{"formula": "T-phase (P42/nmc) Hf0.5Zr0.5O2 (100) film with 8 layers of metal ions and vacuum on both sides", "case": "indices based on a 3.6 × 3.6 × 5.2 Å unit cell, layered Hf/Zr ordering, 5 adsorbed H2O per face, 37 Å² surface cell", "xc": "r²SCAN+rVV10", "remark": "not checked against measurements; it may have no barrier to the lower form; only metastable", "mean bond distance from surface OH to its 3 neighbouring cations [Å]": 2.27, "Bader group charge averaged over surface OH species with 3-fold cation coordination [e]": -0.69, "mean Bader charge of surface H2O species with no bonded cation neighbors [e]": -0.01, "mean cation–H2O bond distance for 1-fold coordinated H2O at the surface [Å]": 2.35, "average net charge from Bader analysis of surface H2O coordinated to 1 metal center [e]": -0.02}